MACE-MPA-0 (machine-learned potential) run on LaTi2B2 [I4/mmm] finished: volume per atom = 16.9 Å3/atom
optB88-vdW run on Pd₃Ag₂Sn [#65] finished: ΔEf = -0.25 eV per atom